compound; space group; method; reflectance (450 nm) [%]; reflectance (550 nm) [%]; reflectance (633 nm) [%]; reflectance (650 nm) [%]
Ag1 Cu4 Pd4; P1̄; r2SCAN; 54; 60; 63; 63
Ir1 La4 N1 Se2; P2/m; r²SCAN+rVV10; 37; 29; 25; 25
Ca1 Ni2 Si1; Pmmn; r2SCAN; 47; 56; 58; 59
Ba2 Ca2 F1 Sb2; I4/mmm; r²SCAN+rVV10; 31; 31; 27; 27